[r2SCAN] aluminum orthoniobate (Pbcn, no. 60): shear modulus = 120.1 GPa, E-modulus = 310 GPa
[r2SCAN] Ir2MnSn (I4/mmm, no. 139): theoretical density = 15.01 g/cm^3, formation energy with respect to competing phases = 34 meV per atom, atomisation energy per atom = 5.51 eV/atom, total density of states (TDOS) at EF = 0.26 per eV per atom